Calculated properties

Calculations on hafnium germanate (P-4m2) with PBE0@PBE yield a theoretical E_g (direct) of 3.134 eV. With HSE06@PBE, we obtain for ordered Sn0.5Ge0.5Te (Cm) ((100) in-plane biaxial strain of -1%) (remark: doubtful: the step to a band edge, which was taken from another method's bands, may not hold here) a theoretical E_g (direct) of 0.377 eV.